HISS gives interstitial K near the Si(001)/Si4O5N2 interface (0.3 Å into the Si from interface 2, bonded to 1 H + 2 N + 6 O at charge +1, bonded to 1 H + 2 N + 2 O + 2 Si at charge -1, Fermi level at the VBM of Si, against bcc K) (remark: one site in one model; includes a wider rearrangement of the stack; a hybrid's energy for a metal is a doubtful reference; not checked against measurements) a defect formation energy in charge state 0 of 3.43 eV and a defect formation energy in charge state -1 of 4.87 eV.
HISS gives O interstitial in amorphous InGaZnO4 (at a site where it rests at charge 0 as a peroxide ion, with O bonded to Ga at 1.87 Å, Zn at 2.24 Å, and O bonded to Zn at 2.02 Å, Zn at 2.17 Å, In at 2.31 Å, Fermi level at the conduction band minimum, against ½O2) (remark: a learned potential made the glass; not checked against measurements, and a related check on crystals missed; one site in one model) a formation energy in charge state -2 of -1.79 eV.
r2SCAN+rVV10//rev-vdW-DF2 predicts that CH2 adsorbate on Al/Cu-terminated η2-CuAl(001) slab (axes b < c < a) (remark: the same calculation in rev-vdW-DF2 missed its lab check) has a formation energy (reference species: CH4(g), H2(g)) of 0.88 eV.
rev-vdW-DF2 gives CH3N(CH3)CH2CH2NCH adsorbed on Al-terminated Ni2Al3(10-11) (remark: this method missed its lab check) a ΔEf (vs. CH4(g), NH3(g), H2(g)) of 3.25 eV.
r2SCAN+rVV10//rev-vdW-DF2 predicts that Al-terminated D0₂₃-ZrAl3(110) with adsorbed Al(N(CH3)2)3F (remark: the same calculation in rev-vdW-DF2 missed its lab check) has a ΔE_form, energy zero set by solid Al and CH4, NH3, HF and H2 gases of 0.85 eV.
r2SCAN+rVV10//rev-vdW-DF2 gives CH3C(C)NH2/CoSi2(110) with mixed Co/Si termination (remark: the same calculation in rev-vdW-DF2 missed its lab check) a ΔEf (vs. CH4(g), NH3(g), H2(g)) of 3.15 eV.
r2SCAN+rVV10//rev-vdW-DF2 predicts that Hf(NH2)F/HfN(100) with mixed Hf/N termination (remark: the same calculation in rev-vdW-DF2 missed its lab check) has a ΔEf [Hf(s), HF(g), NH3(g), H2(g) reference] of -3.67 eV.
HSE06 hybrid DFT gives substitutional Si on the C site near the SiO2/4H-SiC(11-20) interface (2.0 Å into the 4H-SiC from interface 1, at a site bonded to 4 Si, Fermi level at the VBM of 4H-SiC, against Si and graphite) (remark: one site in one model; includes a wider rearrangement of the stack; not checked against measurements) a defect formation energy in charge state +2 of 1.10 eV, a defect formation energy in charge state +1 of 1.83 eV, a defect formation energy in charge state 0 of 2.56 eV, a defect formation energy in charge state -1 of 5.82 eV and a defect formation energy in charge state -2 of 9.27 eV.
RPBE//rev-vdW-DF2 predicts that CH* on Al/Ni-terminated NiAl(110) precovered with 5.3 Al(CH3)/nm² (in-plane cell area 0.94 nm²) (remark: the same calculation in rev-vdW-DF2 missed its lab check on clean surfaces) has a formation energy (reference species: CH4(g), H2(g)) of 1.95 eV and a change in adsorbate binding energy from the clean surface (positive = weakened, negative = strengthened) of 0.14 eV.
HSE06 (relaxed in HSE06) predicts that substitutional N on the O site in amorphous Ga-Zn-O (Ga:Zn = 5:1) (at an O site with original Ga–O bond lengths of 1.84, 1.88 and 1.90 Å, EF at the CBM, referenced to ½N2 and ½O2) (remark: a learned potential made the glass; not checked against measurements, and a related check on crystals missed; one site in one model) has a formation energy in charge state +1 of 6.46 eV, a formation energy in charge state 0 of 4.48 eV and a formation energy in charge state -1 of 3.05 eV.
HISS predicts that an interstitial O defect in the near-interface region of a HfO2/SiO2/Si0.5Ge0.5(001) stack with the Si0.5Ge0.5 strained to match Si (0.8 Å into the amorphous SiO2 from interface 1, the upper (001) face of Si0.5Ge0.5 against SiO2, bonded to 2 Si at charge 0, bonded to 2 Si at charge -2, Fermi level at the VBM of Si0.5Ge0.5, against O2 molecules) (remark: one site in one model; includes a wider rearrangement of the stack; its rebonding leaves an atom further out short of a bond; not converged with the cell's size; its depth differs with its charge; not checked against measurements) has a defect formation energy in charge state -2 of -0.39 eV.
RPBE//rev-vdW-DF2 predicts that cyclo[CCHCHCHCH] coadsorbed with 3.9 preadsorbed N atoms per nm² on Ir(111) (in-plane cell area 1.03 nm²) (remark: the same calculation in rev-vdW-DF2 missed its lab check on clean surfaces) has a formation energy (reference species: CH4(g), H2(g)) of 6.96 eV and a change in adsorbate binding energy from the clean surface (positive = weakened, negative = strengthened) of 0.28 eV.
HISS predicts that Ga_Si near the SiO2/GaN polar-face interfaces (3.5 Å into the amorphous SiO2 from interface 1, the Ga face, (0001), of GaN against SiO2, at a site bonded to 4 O, Fermi level at the VBM of GaN, against α-Ga and Si) (remark: one site in one model; a hybrid's energy for a metal is a doubtful reference; not checked against measurements) has a defect formation energy in charge state 0 of 6.26 eV and a defect formation energy in charge state -1 of 7.16 eV.
r2SCAN meta-GGA predicts that interstitial O in amorphous In-Ga oxide (In:Ga = 1:1) (at a site where it rests at charge 0 as a peroxide ion, with O bonded to Ga at 1.94 Å, In at 2.27 Å, and O bonded to Ga at 1.89 Å, Ga at 2.07 Å, Fermi level at the conduction band minimum, against ½O2) (remark: a learned potential made the glass; not checked against measurements, and a related check on crystals missed; a single hole may be bound too weakly; one site in one model) has a formation energy in charge state -1 of 0.49 eV.
r2SCAN+rVV10//rev-vdW-DF2 gives SiH2OC(CH3)(CHC(CH3)(O)) adsorbed on the Ru(10-11) surface (remark: the same calculation in rev-vdW-DF2 missed its lab check; some starts fell apart, so it may be short-lived) an energy of formation from CH4(g), H2O(g), SiH4(g) and H2(g) of 1.61 eV.
optB88-vdW//rev-vdW-DF2 predicts that atomic Ta adsorbed on Al-terminated Al3Ta(110) precovered with 8.6 F per nm² (1.4 nm² cell) (remark: the same calculation in rev-vdW-DF2 missed its lab check on clean surfaces; the surface itself rearranges) has a formation energy with solid elemental Ta as reference of 1.55 eV and a change in adsorbate binding energy from the clean surface (positive = weakened, negative = strengthened) of -0.59 eV.
r2SCAN+rVV10//rev-vdW-DF2 predicts that CH2 on the (100) surface of rhodium (remark: the same calculation in rev-vdW-DF2 missed its lab check) has a formation energy (reference species: CH4(g), H2(g)) of 0.46 eV.
r2SCAN meta-GGA predicts that O interstitial in amorphous In-Ga-O (In:Ga = 2:1) (site hosting a peroxo group at defect charge 0, one O neighboring Ga at 2.07 Å and In at 2.31 and 2.55 Å, its partner In at 2.14 and 2.19 Å, Fermi level at the bottom of the conduction band, with respect to 1/2 O2) (remark: a learned potential made the glass; not checked against measurements, and a related check on crystals missed; a single hole may be bound too weakly; one site in one model) has a formation energy in charge state -1 of 0.26 eV.
r2SCAN+rVV10//rev-vdW-DF2 predicts that CH2CH2OH on Mo(110) with 2.9 preadsorbed (CH3)3CN per nm² (in-plane cell area 1.75 nm²) (remark: the same calculation in rev-vdW-DF2 missed its lab check on clean surfaces) has a ΔEf (vs. CH4(g), H2O(g), H2(g)) of 1.47 eV.
rev-vdW-DF2 gives adsorbed NiCl on NiSi(111) (mixed Ni/Si termination, Cl precoverage 6.9 nm⁻²) (in-plane cell area 1.16 nm²) (remark: this method missed its lab check on clean surfaces; the layer rearranges into a higher form than its reference, and a lower one may exist) a formation energy relative to Ni(s), HCl(g) and H2(g) of -0.79 eV and a change in adsorbate binding energy from the clean surface (positive = weakened, negative = strengthened) of 1.11 eV.
optB88-vdW//rev-vdW-DF2 predicts that AlH2 adsorbed on Al/Cu-terminated θ-CuAl2(101) (remark: the same calculation in rev-vdW-DF2 missed its lab check) has a formation energy relative to Al(s) and H2(g) of -0.15 eV.
HISS gives a Si vacancy near the interface of HfO2/SiO2 on Si(001) (1.7 Å into the Si from interface 1, the upper (001) face of Si against SiO2, at a site bonded to 4 Si, Fermi level at the VBM of Si, against Si) (remark: one site in one model; includes a wider rearrangement of the stack; not converged with the cell's size; not checked against measurements) a defect formation energy in charge state -2 of 6.32 eV.
optB88-vdW//rev-vdW-DF2 gives SiH3 adsorbed on Si-terminated MnP-type RhSi(011) (axes b < a < c) precovered with 4.4 PF3 per nm² (in-plane cell area 1.58 nm²) (remark: the same calculation in rev-vdW-DF2 missed its lab check on clean surfaces) a formation energy (reference species: SiH4(g), H2(g)) of -0.34 eV.
HISS predicts that interstitial O near the interface of HfO2 on Ge(001) (0.5 Å into the Ge from interface 1, the upper (001) face of Ge against HfO2, bonded to 2 Ge at charge +2, bonded to 1 Ge + 1 Hf at charge -2, Fermi level at the VBM of Ge, against O2 molecules) (remark: one site in one model; includes a wider rearrangement of the stack; not checked against measurements) has a defect formation energy in charge state +2 of -4.45 eV.
HSE06 hybrid DFT gives a Si vacancy near the SiO2 interface with fully relaxed (001)-oriented Si0.25Ge0.75 (1.0 Å into the Si0.25Ge0.75 from interface 1, at a site bonded to 1 Ge + 1 O + 2 Si, Fermi level at the VBM of Si0.25Ge0.75, against Si) (remark: one site in one model; the defect moves or rebonds away from this site; its rebonding leaves an atom further out short of a bond; not converged with the cell's size; not checked against measurements) a defect formation energy in charge state -3 of 5.20 eV.
HISS predicts that O-vacancy defect in an a-In-Ta-O film composition of In:Ta = 5:1 (atomic) (site average, EF at the conduction-band edge, referenced to ½O2) (remark: a learned potential made the glass; not checked against measurements; single trapped electrons weren't searched, and may be lower in hybrids) has a formation energy in charge state +2 of 3.58 eV.
HISS predicts that an O vacancy near the interface of amorphous Al2O3 on monolayer MoS2 (6.3 Å into the amorphous Al2O3 from interface 2, at a site bonded to 3 Al, Fermi level at the VBM of monolayer MoS2, against O2 molecules) (remark: one site in one model; includes a wider rearrangement of the stack; not converged with the cell's size; a lower structure may be missing; not checked against measurements) has a defect formation energy in charge state +2 of -1.52 eV.
RPBE//rev-vdW-DF2 predicts that N adatom on Al/Ru-terminated RuAl(110) (remark: the same calculation in rev-vdW-DF2 missed its lab check) has a formation energy (reference species: NH3(g), H2(g)) of 0.34 eV.
rev-vdW-DF2 predicts that SiH2Cl adsorbed on silicon-terminated TaSi2(10-12) after deposition of 11.8 at./nm² of silicon (in-plane cell area 1.53 nm²) (remark: this method missed its lab check on clean surfaces) has a ΔEf (vs. SiH4(g), HCl(g), H2(g)) of -1.66 eV and a change in adsorbate binding energy from the clean surface (positive = weakened, negative = strengthened) of 0.10 eV.
HSE06 hybrid DFT gives vacant As site near the boundary between Al2O3 and In0.5Ga0.5As(110) (0.6 Å into the In0.5Ga0.5As from interface 1, the upper (110) face of In0.5Ga0.5As against Al2O3, at a site bonded to 1 Al + 2 Ga + 1 In, Fermi level at the VBM of In0.5Ga0.5As, against grey As) (remark: one site in one model; not checked against measurements) a defect formation energy in charge state +3 of 0.98 eV, a defect formation energy in charge state +2 of 0.92 eV, a defect formation energy in charge state +1 of 0.48 eV and a defect formation energy in charge state 0 of 1.01 eV.
r2SCAN meta-GGA gives a Ga vacancy near the Si3N4 interface on both polar faces of Al0.25Ga0.75N (3.9 Å into the Al0.25Ga0.75N from interface 2, the N face, (000-1), of Al0.25Ga0.75N against Si3N4, at a site bonded to 4 N, Fermi level at the VBM of Al0.25Ga0.75N, against α-Ga) (remark: one site in one model; the defect moves or rebonds away from this site; not converged with the cell's size; not checked against measurements) a defect formation energy in charge state -3 of 12.00 eV.
HSE06 (relaxed in HSE06) gives interstitial O in amorphous In-Ga-Zn oxide (In:Ga:Zn = 3:2:1) (at a site where it rests at charge 0 as a peroxide ion, with O bonded to Ga at 1.89 Å, Ga at 2.06 Å, and O bonded to Ga at 2.08 Å, In at 2.15 Å, In at 2.34 Å, Fermi level at the conduction band minimum, against ½O2) (remark: a learned potential made the glass; not checked against measurements, and a related check on crystals missed; one site in one model) a formation energy in charge state -1 of 0.39 eV and a formation energy in charge state -2 of -0.95 eV.